With r2SCAN+rVV10, we obtain for La3SbP2 (#71) a net magnetic moment μ of 0.00 μB/atom.